Simulation summary

Compound; Symmetry; Method; Result
CuInSnGeO6; R3; r2SCAN; "density of states within about 0.4 eV of the Fermi level 0.106 states/eV per atom; energy of mixing from CuInSn2O6 and CuInGe2O6 in the R3 structure 37.15 meV/atom"
ordered Sr0.5Ca0.5Br2; R-3m; MACE-MPA-0 (machine-learned potential); "shear modulus (Hill average) 7.77 GPa; Young's modulus (Hill average) 21.48 GPa; elastic constant C11 41.10 GPa; elastic constant C12 21.40 GPa; elastic constant C13 28.38 GPa; elastic constant C33 35.09 GPa"